Nb₆C₃N (R3), neutral V_C (site 2 of 3), 40-atom cell by MS-PBEl → average DOS within approximately ±0.4 eV of the Fermi level 0.416 states/eV per atom